Calculated properties

PET-OMat-S (machine-learned potential) gives tetragonal Ba2ZrTiO6 (barium zirconium titanium oxide) [P4/mmm, tetragonal] a volume of 14.2 Å³ per atom. MACE-MPA-0 (machine-learned potential) predicts that monoclinic Li2ScSbS4 [C2/m, monoclinic] has a formation energy of -1.21 eV per atom. DFT (PBE) gives monoclinic Ge2Sb2Se2Te3 [Cm, monoclinic] ((001) biaxial strain, ε = +1.5%) a volume of 31.6 Å³ per atom. MACE-MPA-0 (machine-learned potential) gives Ti4CdAlC2 [P-6m2] a lowest optical phonon at the zone centre (negative if imaginary) of 59.02 cm⁻¹. DFT (PBEsol) gives cubic GeSnO3 [Pm-3m, cubic] a shear modulus (Hill average) of 73.84 GPa, a Young's modulus (Hill average) of 191.5 GPa, an elastic constant C11 of 304.8 GPa, an elastic constant C12 of 82.77 GPa and an elastic constant C44 of 55.90 GPa. DFT (PBE) predicts that monoclinic In3NPAs [Cm, monoclinic] (-0.8% uniaxial strain parallel to [001]) has a longest distance from P to its first shell of neighbours of 2.590 Å and a mean transverse strain of 0.292 %. DFT (PBEsol) gives wurtzite BN (-2% uniaxial strain parallel to [11-20]) a static dielectric constant of 6.8. In experiments on unstrained BN (phase not stated), the static permittivity is 4.15 (283 K, at 10 kHz). rSCAN gives orthorhombic PbSiCSn [Pmm2, orthorhombic] (remark: doubtful: it includes the strain energy of another functional's geometry) a formation energy of 0.39 eV per atom. PBE+D3(BJ) predicts that Mo4SSe7 [Cm] (+0.8% biaxial strain in the (100) plane) has a calculated smallest direct gap of 1.175 eV. DFT (PBEsol) gives L12 Pt3Al (+3% uniaxial strain parallel to [110]) a density of states within about 0.2 eV of the Fermi level of 0.662 states/eV per atom, a mean Fermi velocity of 3.829 10⁵ m/s, an energy relative to the unstrained cell of 10.04 meV/atom and a uniaxial stress, positive in tension of 7.064 GPa. DFT-LDA predicts that Zn4S3Se [Pm] (+1.5% uniaxial strain along [001], other dimensions held) has an electron effective mass of 0.16 electron masses. DFT (PBE) predicts that VNbMo2O10 [P4mm] (+3.6% shear strain between [001] and [100]) has a density of states within about 0.4 eV of the Fermi level of 0.250 states/eV per atom, a spin polarisation near the Fermi level of -10.09 %, a largest spin moment on one atom of 0.543 μB, an energy relative to the unstrained cell of 1.205 meV/atom and a shear stress of 0.716 GPa. DFT-LDA gives orthorhombic HfSnO4 (hafnium tin oxide) [Pmma, orthorhombic] a calculated smallest direct gap of 2.980 eV. DFT (PBEsol) gives rhombohedral Sc2Ni2SnTe (scandium nickel tin telluride) [R3m, rhombohedral] (6 GPa) a calculated band gap of 0.21 eV. PBE+D3(BJ) gives hexagonal AlBP2 [P-6m2, hexagonal] (remark: without LO-TO splitting) a highest zone-center phonon of 725 cm⁻¹. r2SCAN+rVV10 gives trigonal Mo2S3Se [P-3m1, trigonal] (P-3m1-type order, 5% pairs of dissimilar atoms) (remark: doubtful: it includes the strain energy of another functional's geometry) an energy relative to the P3m1 order of 0.952 meV/atom.